formula	symmetry	case	functional	IP [eV]
α-UO3	No. 164	(10-10) facet, 16.3 Å slab	PBEsol+U	7.3